{"formula": "bare W(110) versus amorphous Si3N4 with 4.3 NH2 and 4.3 NH per nm²", "case": "initial uptake of tricarbonyl(cycloheptatriene)molybdenum after the inhibitor trimethoxy(propyl)silane (100 Pa; a layer with a one-molecule gap in each cell wherever it stays), precursor at 10 Pa", "xc": "transition-state theory on optB88-vdW//r2SCAN+rVV10 (no better than guessing on published processes)", "remark": "r2SCAN+rVV10 missed its lab check on sticking probabilities; first steps on ideal surfaces, not a film's selectivity; one patch of a glass that a learned potential made; the slab has a lower form; this approach missed its lab check on selectivity", "log10 of the uptake rate ratio of W(110) to Si3N4 at 150 °C": 12.3}